Simulation summary

[r2SCAN+rVV10] Si0.5Ge0.5(100)(2×1)-H with all dimer atoms singly H-terminated, reaction Si-H* + WF6 → Si-WF5* + HF (ligand exchange on a hydrogen-ended surface), periodic surface cell, 1.22 nm² (remark: one random arrangement of the alloy): W-Si bond length of the newly formed bond in the product = 2.55 angstrom